DFT results

trigonal Zr<sub>2</sub>Te (P-3m1)
functional: vdW-DF-cx
lowest optical phonon at the zone centre (negative if imaginary): 132.5 cm⁻¹

SrCa2Se3 (P-3m1)
functional: PET-OMAD-S (machine-learned potential)
bulk modulus: 48 GPa

Ca2PtO4 (Cmmm)
functional: hybrid DFT (HSE06)
mean electron mass: 1.14 m_e

monoclinic Sn<sub>3</sub>S<sub>2</sub>Se<sub>4</sub> (Cm), +1% (001) biaxial strain
functional: r2SCAN+D3(BJ)
longest distance from S to its first shell of neighbours: 2.621 Å
strain normal to the (001) plane: -0.752 %

tetragonal AuIn<sub>2</sub> (I4/mcm)
functional: DFT (r2SCAN)
lowest optical phonon at the zone centre (negative if imaginary): 27.05 cm⁻¹

Li2O (Fm-3m), +1.5% uniaxial strain along [001]
functional: BLYP
static permittivity: 8
expt.: unstrained Li2O (Fm-3m): static permittivity 6 (at 7-15 GHz, before irradiation, microwave cavity perturbation)

tetragonal MgCdSi<sub>2</sub>As<sub>4</sub> (I-4), +2.4% uniaxial deformation along [110], cell otherwise fixed
functional: PET-MAD-S 1.6 (machine-learned potential)
energy relative to the unstrained cell: 4.716 meV/atom
uniaxial stress, positive in tension: 2.562 GPa

Rb2PtS2 (Immm)
functional: HSE12s+SOC
theoretical smallest direct gap: 3.140 eV

cubic VPd<sub>2</sub>Al (Fm-3m), same cell size and shape as VNi<sub>2</sub>Al
functional: DFT (r2SCAN)
lowest optical phonon at the zone centre (negative if imaginary): 194.9 cm⁻¹

SrMgSn (Pnma)
functional: DFT (r2SCAN)
theoretical band gap: 0.0 eV

BiSbGeO5 (Cm), +2.4% uniaxial strain along [001]
functional: r2SCAN0
theoretical smallest direct gap: 4.747 eV
energy relative to the unstrained cell: 3.138 meV/atom
uniaxial stress, positive in tension: 2.846 GPa

trigonal CaScCu<sub>2</sub>Pb<sub>2</sub> (P-3m1)
functional: hybrid DFT (HSE06)
theoretical band gap: 0.0 eV

tetragonal MgAgAs (P4/nmm)
functional: DFT (r2SCAN)
energy of formation: -0.4 eV/atom

orthorhombic TiAg (Pmma)
functional: hybrid DFT (HSE06)
density of states within about 0.2 eV of the Fermi level: 0.583 states/eV per atom
spin polarisation near the Fermi level: -8.91 %
largest spin moment on one atom: 1.277 μB

monoclinic Ba<sub>3</sub>SrAg<sub>4</sub>S<sub>6</sub> (Cm)
functional: DFT (r2SCAN)
remark: without LO-TO splitting
top optical phonon: 266 cm-1

trigonal K<sub>2</sub>LaAgI<sub>6</sub> (P-3m1)
functional: DSH
theoretical smallest direct gap: 4.819 eV

rhombohedral TaWMoAs<sub>3</sub> (R3)
functional: PET-OMat-S (machine-learned potential)
bulk modulus: 184 GPa

hexagonal NiGaO<sub>3</sub> (P6<sub>3</sub>/mmc), +1% (11-20) biaxial strain
functional: DFT (r2SCAN)
net moment: 0.2 μB/atom

Lu2Ti2O7 (C2/m), -3% uniaxial strain along [001]
functional: PET-OMat-S (machine-learned potential)
remark: without LO-TO splitting
top optical phonon: 847 cm-1

monoclinic Sr<sub>6</sub>Te<sub>3</sub>S<sub>2</sub>Se (C2)
functional: PET-OMAD-S (machine-learned potential)
energy of formation: -1.9 eV/atom

D022 VAl<sub>3</sub>, +1.6% [100] uniaxial strain
functional: DFT (r2SCAN)
density of states within about 0.2 eV of the Fermi level: 0.217 states/eV per atom
mean Fermi velocity: 2.041 10⁵ m/s
energy relative to the unstrained cell: 2.344 meV/atom
uniaxial stress, positive in tension: 3.231 GPa

cubic RhCu<sub>7</sub> (Fm-3m)
functional: DFT (r2SCAN)
density of states within about 0.2 eV of the Fermi level: 0.437 states/eV per atom

Y2FeNi (P4/mmm)
functional: DFT-PBEsol
volume: 18 Å³/atom

trigonal Sc<sub>2</sub>Cu<sub>2</sub>GeSn (P3m1)
functional: DFT-PBEsol
longitudinal speed of sound in a polycrystal: 5.423 km/s
transverse speed of sound in a polycrystal: 3.191 km/s
elastic Debye temperature: 407.6 K